Calculated properties

With r2SCAN+rVV10, we obtain for a surface Cl atom (bonded to Ge, and to Al of the adsorbate; 0.1 Å above the adsorbate-free surface's top heavy atom) beside reacted AlMe3 (split into C2H6AlCl (with Cl from the slab, on Cl) and CH3 (on Si)) on Si0.5Ge0.5(100)-(2×1), with one Cl on each dimer atom (coverage 0.82 per nm²) (remark: one random arrangement of the alloy; other products may be lower) a bond length Cl-Ge of 2.27 Å and a bond length Cl-Al (to the adsorbate) of 2.41 Å.